First-principles data

Crystal & Symmetry & Functional & Result \\
\hline
Sc2NiTl & P4/mmm & MS0 & E_f -0.47 eV atom⁻¹ \\
Al6GaP3As4 & R3m & DFT-r2SCAN & calculated direct gap Eg,dir 2.081 eV \\